Crystal, Space group, System, Method, Remark, Result
the reaction Ru(C2H5)Cp(CO)2* → RuCp(CO)2* + C2H5* on Ru(0001) precovered with 3.8 NH per nm², -, 1.59 nm² cell, r2SCAN+rVV10//rev-vdW-DF2, the same calculation in rev-vdW-DF2 missed its lab check on clean surfaces' barriers, "forward activation barrier from the adsorbed reactant 0.71 eV; energy of the activated complex relative to the reactant in the gas phase -2.05 eV; transition-state energy relative to that on the clean surface, both referenced to the gas phase 0.87 eV"
splitting of adsorbed TaNCl2 into adsorbed TaNCl and one chlorine adatom on the nitrogen-terminated (10-11) plane of epsilon-phase TaN, -, -, harmonic transition-state theory on r2SCAN+rVV10//rev-vdW-DF2, "the same calculation in rev-vdW-DF2 missed its lab check on barriers; no saddle, as the path falls straight to the products", log10 k_fwd (s⁻¹) at 200 °C 8.2; log10 k_fwd (s⁻¹) at 300 °C 9.0; log10 k_fwd (s⁻¹) at 400 °C 9.5; log10 of the backward rate constant in site⁻¹ s⁻¹ at 300 °C and unit coverages 7.9
orthorhombic perovskite PbZrO3, Pbam, "beryllium atom occupying a lead lattice site (BePb), lattice site 4g, 4 bonds to O averaging 2.50 Å", r2SCAN with HSE06 band edges, a charge may not be stable; a lower state may be missing; may be too deep; the host's gap is unsure; the carriers probably lie mostly on the host's atoms, (0/-2) charge transition level above the VBM 3.71 eV; (0/-2) charge transition level below the CBM 0.15 eV
N on O's site in amorphous In-Ga-Zn oxide (In:Ga:Zn = 1:4:1), -, "at an O site originally bonded to Ga at 1.87 Å, Ga at 2.10 Å, In at 2.18 Å, Fermi level at the conduction band minimum, against ½N2 and ½O2", HISS, "a learned potential made the glass; not checked against measurements, and a related check on crystals missed; one site in one model", E^f (q = +1) 6.26 eV; E^f (q = -1) 3.75 eV
amorphous In-Ga-Zn oxide (In:Ga:Zn = 10:1:1), -, "O atom (bonded to 3 In; 2.58 Å from the defect) at interstitial H (charge -1; as a hydroxyl; nearest metals In at 2.6 Å, In at 2.6 Å, In at 2.8 Å, In at 2.9 Å and In at 3.0 Å)", r²SCAN, "such values missed their lab check; a learned potential made the glass; it may ionize in a larger cell; metals trap two of the electrons, and in HSE06 such forms are almost never as stable as charge +1; includes a lasting rearrangement of the glass; the sign means little, as η is near 1", ¹⁷O quadrupole coupling C_Q (eQV_zz/h) -4.17 MHz; quadrupole asymmetry parameter η 0.96
gaseous MgHEt⁻, -, "doublet, anion of: ethylhydridomagnesium", ωB97X-D3(BJ), the ion is at best metastable, zero point energy (ZPE) 1.812 eV
Al2 cluster on Ir(111), -, most stable isomer lying flat on the surface, r2SCAN+rVV10, -, "minimum intra-cluster Al-Al bond length 2.75 angstrom; d_min to surface Ir 2.46 angstrom; total Bader charge of the cluster 2.78 e; m_s of the cluster (Hirshfeld, net) 0.0 Bohr magnetons; adhesion energy relative to the free cluster frozen in its supported geometry (positive = bound) 7.96 eV"
"nitrogen incorporated in place of oxygen in an amorphous oxide of In, Ga and Zn in the atomic ratio 3:1:1", -, "O site, original bond lengths 1.87 Å (Ga) and 2.18, 2.25, 2.30 Å (In)", HSE06 (relaxed in HSE06), "a learned potential made the glass; not checked against measurements, and a related check on crystals missed; the RPA puts such levels lower in energy; one site in one model", (+1/-1) charge transition level below the CBM 1.02 eV
"single Cr atom on defective monolayer h-BN (free-standing, 4-atom vacancy: one B and its three first neighbours)", -, at its adsorption site, r2SCAN+rVV10, this method missed its lab check, atom-to-midplane distance of the sheet 0.00 angstrom
AlF(ads) on Al3Ti(110) with Al termination, -, -, detailed balance with unit sticking on RPBE//rev-vdW-DF2, the same calculation in rev-vdW-DF2 missed its lab check on binding energies, "desorption rate constant at 200 °C, log10(k/s⁻¹) -1.4; desorption rate constant at 300 °C, log10(k/s⁻¹) 1.5; desorption rate constant at 400 °C, log10(k/s⁻¹) 3.5"
Al(CH3)3 adsorbed on Al/Ni-terminated NiAl(110) precovered with 7.5 CH3 per nm², -, 0.94 nm² cell, rev-vdW-DF2, -, maximum Al-C bond length within the adsorbate 1.99 angstrom
Er-substituted wurtzite AlN (16.7% cation-site substitution), -, "stress-free, Al40Er8N48 SQS supercell, one configuration", GGA-PBEsol, -, piezoelectrically stiffened longitudinal sound velocity along the c axis 8.03 km s⁻¹
substitutional defect P_Se in an unsupported GaSe sheet one monolayer thick, -, -, HSE, "a lower bound, as the guest's own compounds aren't counted; not checked against measurements", "formation energy of the neutral defect under Ga-rich conditions, with P from black P 0.44 eV; formation energy of the neutral defect under Se-rich conditions, with P from black P 1.86 eV"
methylated a-SiO2 (SiOCH model) with 2.8 Si-CH3 and 1.4 OH per nm², -, "reaction O-H* + HfCpCl3 → O-Hf(C5H5)Cl2* + HCl (HfCpCl3 = trichloro(cyclopentadienyl)hafnium), slab cell with a surface area of 1.45 nm²", r2SCAN+rVV10, this method missed its lab check on barriers; one patch of a glass that a learned potential made; the slab may have a lower form, activation energy from the adsorbed state 0.49 eV; ΔE_TS (vs. separated reactants) -0.30 eV
bare TiN(100), -, "inhibitor layer of trimethoxy(propyl)silane (bound by Si(nPr)(OMe)3 → SiC5H13O2* + CH3O*), 1.78 nm² cell", rev-vdW-DF2//r2SCAN+rVV10, r2SCAN+rVV10 missed its lab check on layers' densities and losses; its electronic state is in doubt, stepwise reaction energy per added molecule for a coverage increase from 0 to 0.6 molecules/nm² -1.57 eV; stepwise reaction energy per added molecule for a coverage increase from 0.6 to 1.1 molecules/nm² -1.71 eV; stepwise reaction energy per added molecule for a coverage increase from 1.1 to 1.7 molecules/nm² -1.32 eV; stepwise reaction energy per added molecule for a coverage increase from 1.7 to 2.2 molecules/nm² 0.31 eV
rocksalt MgO, -, zirconium atom occupying a magnesium lattice site (ZrMg), r2SCAN with HSE06 band edges, less sure for a partly filled d or f shell; the host's gap may be too narrow, (+2/+1) charge transition level above the VBM 4.95 eV; (+2/+1) charge transition level below the CBM 1.59 eV; (+1/0) charge transition level above the VBM 5.89 eV; (+1/0) charge transition level below the CBM 0.65 eV
the gas-phase insertion TiCpCl3 + SiH2 → Ti(SiH2Cl)CpCl2, -, -, collision theory for hard spheres 5 Å across, "not checked against measurements; no saddle was found, and the real rate may be far lower; may be far slower at low pressure", log10 of an upper limit on the rate constant (cm³ molecule⁻¹ s⁻¹) at 100 °C in the high-pressure limit -9.4; log10 of an upper limit on the rate constant (cm³ molecule⁻¹ s⁻¹) at 200 °C in the high-pressure limit -9.3; log10 of an upper limit on the rate constant (cm³ molecule⁻¹ s⁻¹) at 300 °C in the high-pressure limit -9.3; log10 of an upper limit on the rate constant (cm³ molecule⁻¹ s⁻¹) at 400 °C in the high-pressure limit -9.2
"wurtzite-structure (B4) CoO(0001) with 5.7 bridging OH per nm², standing in for the native oxide of cobalt", -, "reaction Ru(EtCp)2 → C14H17Ru* + H* (by C-H scission, and then H2O leaves to the gas; Ru(EtCp)2 = bis(ethylcyclopentadienyl)ruthenium) at a full inhibitor layer of aniline (bound by aniline + OH* → C6H6N* + H2O; 3.6 per nm²), less one molecule per cell,, slab cell with a surface area of 1.40 nm²", HSE06-D3(BJ)//r2SCAN+rVV10, not checked against measurements; other bonds change too; the reference layer relaxed to a lower form, "reaction energy from the separated reactants to the adsorbed products 0.48 eV; reaction energy to the fully separated products, referenced to the separated reactants 1.80 eV"
BI + Br⁺ + 2e⁻ channel in the electron ionization of gas-phase BBrI, -, -, ωB97M-V//ωB97X-D3(BJ), not checked against measurements, thermodynamic threshold energy at 0 K 14.52 eV
gaseous GaH3(PMe3), -, name: trihydrido(trimethylphosphine)gallium, ωB97M-V//ωB97X-D3(BJ), not checked against measurements, vertical ionization energy 9.48 eV; adiabatic ionization energy (cation is a weakly bound complex of fragments) 7.54 eV
gas-phase oxidative-addition pathway from RhCl(PF3) + H2 to RhH2Cl(PF3), -, -, CCSD(T)//ωB97X-D3(BJ), the same calculation in ωB97M-V missed its lab check on transition metals' reaction enthalpies, heat of reaction ΔH at 298 K -145.1 kJ/mol
gas-phase reaction SnCl4 + H2S → SnCl3(SH) + HCl, -, -, transition-state theory on r2SCAN-D4//PBE0-D3(BJ), not checked against measurements; the barrier from the reactants' complex may be much higher, log10 of the effective first-order rate constant in s⁻¹ for 100 Pa of coreactant at 200 °C -2.7; log10 of the effective first-order rate constant in s⁻¹ for 100 Pa of coreactant at 300 °C -1.7; log10 of the effective first-order rate constant in s⁻¹ for 100 Pa of coreactant at 400 °C -0.9
NiCl2(10-14), -, "ligand transfer Cl* + CF3COOH → CF3COO* + HCl, which hands CF3COO to a top Ni atom (originally bonded to 5 Cl), A = 1.44 nm² per surface cell", transition-state theory on HSE06-D3(BJ)//r2SCAN+rVV10, r2SCAN+rVV10 missed its lab check on barriers; a lower path may exist; the products lie above the transition state, "lg(r/s⁻¹) per free surface site at 150 °C, starting from the gas at a pressure of 1 Torr -2.2; lg(r/s⁻¹) per free surface site at 250 °C, starting from the gas at a pressure of 1 Torr -1.7; lg(r/s⁻¹) per free surface site at 350 °C, starting from the gas at a pressure of 1 Torr -1.4; common logarithm of the elementary-step rate constant in s⁻¹ at 150 °C, referenced to the adsorbed state 1.1; common logarithm of the elementary-step rate constant in s⁻¹ at 250 °C, referenced to the adsorbed state 3.3; common logarithm of the elementary-step rate constant in s⁻¹ at 350 °C, referenced to the adsorbed state 4.9"
clean W(110), -, "tricarbonyl(trimethylenemethane)ruthenium adsorbed on a full inhibitor layer of pyridine (bound by pyridine → C5H4N* + ½ H2; 4.7 per nm²), less one molecule per cell,, cell footprint 1.48 nm², gas pressure set to 10 Pa", transition-state theory on r2SCAN+rVV10, not checked against measurements; with estimated vibrations, "base-10 logarithm of the equilibrium fractional coverage of the intact adsorbate at 250 °C, without reactions -6.3"
an isolated pair of neutral K and Zn atoms, -, "lowest electronic state found, classical scattering by the repulsive part of the potential, by centre-of-mass energy", scalar-relativistic MP2, not checked against measurements, diffusion cross section at 100 eV 3.46 Å²; diffusion cross section at 300 eV 1.98 Å²; diffusion cross section at 1000 eV 1.03 Å²; diffusion cross section at 3000 eV 0.505 Å²
monoclinic ZrO2, -, "carbon–magnesium defect pair (CO–MgZr), charge +4, at a 3-fold site of O, C1 symmetry, local vibrational mode: the 2nd highest of 3", r²SCAN, -, fractional contribution of the defect's carbon atom to the kinetic energy of the mode 0.70; fraction of the mode's kinetic energy on one O atom 1.27 Å from the defect C atom 0.13; fraction of the mode's kinetic energy on one O atom 1.31 Å from the defect C atom 0.09; fraction of the mode's kinetic energy on one O atom 1.26 Å from the defect C atom 0.07
ScPtGa, Pnma, "r²SCAN meta-GGA geometry, axes labelled c, a, b from longest to shortest", LAK + Boltzmann transport with a constant mean free path, the same calculation in r2SCAN missed its lab check; so anisotropic that a polycrystal's value can lie far from the mean, apparent carrier concentration from the magnitude of the mean Hall coefficient at 295 K 8.20 ×10²² cm⁻³; Hall mobility per nanometre of carrier mean free path (T = 295 K) 0.555 cm² V⁻¹ s⁻¹
clean Cu(111), -, "Cl atom (in CH3Cl2Si; bonded to Si, and to Cu of the surface) of reacted SiMeCl3 (split into CH3Cl2Si (on Cu) and Cl (on Cu)), at a coverage of 1.14/nm²", PBEsol ΔSCF on r2SCAN+rVV10 geometries, not checked against measurements; other products may be lower, "core-level Cl 2p3/2 binding-energy shift (relative to Cl bonded to Si in gaseous SiMeCl3, after adding the adsorbate-free surface's work function) -2.38 eV"
Si-O cleavage by HF(aq) in SiH(SiH3)2-OH (cluster model of Si), -, "1 M etchant, 3 more waters treated explicitly, associative channel", ωB97M-V/SMD//B3LYP-D4, this method missed its lab check, gas-phase electronic contribution to the activation free energy at 25 °C 44.5 kJ/mol; implicit-solvent correction to the activation free energy at 25 °C -44.3 kJ/mol; zero-point energy contribution to the Gibbs free energy of activation at 25 °C 8.4 kJ/mol; thermal enthalpy component of the free energy barrier at 25 °C -1.0 kJ/mol; entropy term (-TΔS) of the free energy barrier at 25 °C 51.7 kJ/mol
Mg substitution for Ni at the (110) TB in MnP-type NiSi, -, Γ = 1/0.68 atoms/nm², GGA-PBEsol, not checked against measurements, solute segregation energy to the energetically preferred site from a substitutional site in bulk NiSi (negative if bound) -0.80 eV
V_O–F complex near the a-Al2O3/a-In3GaZn2O8 interface, -, at a depth of 0.4 Å in amorphous Al2O3 from interface 1, HSE, one site in one model; a lower structure may be missing; not checked against measurements, "binding energy with respect to atomic F (positive = exothermic binding) at E_F = E_V of amorphous In3GaZn2O8 2.34 eV; dissociation energy for release of a free F atom, E_F at midgap of a-In3GaZn2O8 3.47 eV; E_b(F) at E_F = E_C of a-In3GaZn2O8 (vs. free F atom, E_b > 0 means bound) 4.60 eV"
"wz-AlN:Zn,V with 4.17% Zn and 2.08% V as percentages of all cation sites", -, "stress-free, Al45Zn2VN48 SQS supercell, one configuration", r²SCAN, -, "ε_⊥^S (static, E ⊥ c) 8.31; clamped static relative permittivity along the c axis 9.96"